Simulation summary

ZrNi₄Al in F-43m, #216; r²SCAN; principal EFG component Vzz at the Zr site 0.00 ×10²¹ V/m²; principal EFG component Vzz at the Ni site -4.50 ×10²¹ V/m²; ηQ(Ni) 0.00; modulus of the nickel nuclear quadrupole coupling e²Qq/h 17.6 MHz; frequency of the uppermost Ni NQR line 8.82 MHz; principal EFG component Vzz at the Al site 0.00 ×10²¹ V/m²